First-principles data

N on C's site next to interstitial H in 4H-SiC (P63mc) (on the quasi-cubic site of C, net spin 0 μB at charge +2 and 1 μB at charge +1) was studied in DD-r2SCAN + one-dimensional multiphonon theory with HSE06 coupling (remark: a lower electronic state was found; it has rearranged away from the named sites; one charge is never the lowest (negative U); the pair isn't bound at some charges; one vibration describes it poorly; such values missed their lab check badly, and real capture can be far faster), where its direct multiphonon hole capture cross-section at 300 K, charge state +1 equals 1.1e-19 cm². Within a mean-field microkinetic model on rev-vdW-DF2 (worse than guessing on published processes), thermal ALD of Ru on Ru(0001) using RuF₅ and NH₃ (doses: 10 Pa for 2 s then 100 Pa for 10 s, with 5 s purges) (remark: this model missed its lab check; no growth of Ru; that may be false, as this functional puts deposition too far uphill) is found to have a net Ru growth per cycle at 100 °C of 0.00 atoms/nm², a net Ru growth per cycle at 200 °C of 0.00 atoms/nm² and a net Ru growth per cycle at 300 °C of 0.00 atoms/nm². Dichlorodimethylsilane adsorbed on amorphous Al₂O₃ with 7.2 OH/nm² (cell footprint 1.11 nm²) was studied in transition-state theory on optB88-vdW//r2SCAN+rVV10 (remark: not checked against measurements; one patch of a glass that a learned potential made; the slab has a lower form), where its Arrhenius activation energy Ea,des for desorption of the intact molecule, T = 250 °C equals 0.89 eV, its log10 of the rate coefficient for molecular desorption in s⁻¹ at 150 °C equals 7.2, its log10 of the rate coefficient for molecular desorption in s⁻¹ at 250 °C equals 9.3, its log10 of the rate coefficient for molecular desorption in s⁻¹ at 350 °C equals 10.6 and its log10 of the rate coefficient for molecular desorption in s⁻¹ at 450 °C equals 11.6. Within ωB97X-D3(BJ), gaseous MoO2Cl2(NHMe2)⁻ (doublet, anion of: dichloro(dimethylamine)dioxomolybdenum) is found to have a centre-to-ligand Mo–O distance of 1.714 Å, a distance from the Mo centre to the nearest ligand Cl atom of 2.392 Å, a center-to-ligand d_max(Mo–Cl) of 2.410 Å, a molybdenum–nitrogen distance of 2.332 Å, a Cl–Mo–Cl angle of 93 degrees and a smallest chlorine–molybdenum–nitrogen angle of 82 degrees. gaseous TiHCl3 (name: trichlorohydridotitanium) was studied in B2GP-PLYP-D3(BJ)//ωB97X-D3(BJ) (remark: not checked against measurements), where its vertical ionization energy equals 11.85 eV, its adiabatic ionisation potential (AIP) for forming the rearranged cation equals 9.19 eV, its EA (vertical) equals 1.84 eV, its adiabatic electron affinity equals 2.37 eV and its anion vertical detachment energy equals 2.78 eV. Within ωB97M-V//ωB97X-D3(BJ), the gas-phase ion-pair formation e⁻ + SnCl4(NCMe) → SnCl4⁻ + MeCN⁺ + e⁻ (NCMe: acetonitrile) (remark: not checked against measurements) is found to have a 0 K thermochemical threshold energy of 9.73 eV. An ordered monolayer of the thiol C7H8S (R-SH → RS* + H*, R = benzyl, H* on a surface anion) on bare (111) surface of Cu₂O (coverage 3.23 molecules nm⁻², 1 per surface cell) was studied in optB88-vdW on rev-vdW-DF2 geometries (remark: this kind of calculation missed its lab check; such changes were mostly too negative; a non-stoichiometric surface may be more stable; includes a rearrangement of the surface), where its coating-induced vacuum level shift without band bending equals -1.25 eV. Within r2SCAN+rVV10, an unsupported (111) nanosheet comprising 5 cationic layers of m-HfO₂ (P21/c) (surface loading of 3 H₂O for every 49 Å² of each face) (remark: not checked against measurements) is found to have a mean cation Bader charge QB in cation layer 1 from the surface, averaged over the upper and lower faces of 2.66 e, a mean cation Bader charge QB in cation layer 2 from the surface, averaged over the upper and lower faces of 2.65 e and a mean cation Bader charge QB in cation layer 3 from the surface, averaged over the upper and lower faces of 2.65 e. Within LAK on r2SCAN geometries, an O atom (neighbours Ga at 1.87 Å (which has 4 O), Zn at 2.00 Å (2 O), Zn at 2.09 Å (4 O), In at 2.23 Å (6 O); 2.92 Å from the defect) at an O vacancy (charge +1; the missing O was bonded to 1 Ga and 2 Zn; nearest metals Zn at 1.8 Å, Zn at 2.6 Å, Ga at 3.5 Å, Zn at 3.6 Å and Zn at 3.6 Å) in amorphous InGaZnO4 (remark: not checked against measurements; a learned potential made the glass; it may ionize in a larger cell; this form is never the stable one in HSE06) is found to have a ¹⁷O a_iso of -73.3 MHz, an oxygen-17 principal hyperfine parameter A of smallest magnitude of -64.7 MHz, a ¹⁷O hyperfine coupling Ayy (intermediate-magnitude principal value) of -65.0 MHz and a largest-magnitude principal value of the ¹⁷O hyperfine tensor of -90.3 MHz. Within ωB97M-V//ωB97X-D3(BJ), the gas-phase ion-pair formation e⁻ + Nb(NEt2) → Nb⁻ + NEt2⁺ (rearranged) + e⁻ (remark: not checked against measurements; an atom's spin-orbit lowering may be too small) is found to have a 0 K thermochemical threshold energy of 7.68 eV. Within transition-state theory on r2SCAN+rVV10, the reaction NH2* + CF3COOH → O2CCF3* + NH3 on non-crystalline Si₃N₄ with 4.3 surface NH₂ and 4.3 surface NH per square nanometer (in-plane cell area 1.16 nm², pressure of the gas 10 Pa) (remark: this method missed its lab check on sticking probabilities; its edge-sharing tetrahedra may be unusually reactive; one patch of a glass that a learned potential made; the slab has a lower form) is found to have a log₁₀ of the net reaction rate per surface site (s⁻¹) at 150 °C, side reactions ignored of 2.5, a log₁₀ of the net reaction rate per surface site (s⁻¹) at 250 °C, side reactions ignored of 1.9, a log₁₀ of the net reaction rate per surface site (s⁻¹) at 350 °C, side reactions ignored of 1.5 and a log₁₀ of the net reaction rate per surface site (s⁻¹) at 450 °C, side reactions ignored of 1.2. An O atom (bonded to 2 In and 2 Zn; 2.39 Å from the defect) at an O vacancy (charge 0; the missing O was bonded to 2 In, 1 Ga and 1 Zn; nearest metals Zn at 1.4 Å, In at 2.3 Å, In at 2.4 Å, Ga at 2.4 Å and Zn at 3.5 Å) in amorphous 2:1:1 indium-gallium-zinc oxide was studied in r2SCAN meta-GGA (remark: not checked against measurements; a learned potential made the glass; it may ionize in a larger cell; with the core hole its sign may differ), where its initial-state contribution to the O 1s binding energy shift from the average over O atoms in the defect-free film equals 0.40 eV and its initial-state contribution to the O 1s binding energy shift, referenced to the same atom with no defect present equals 0.54 eV.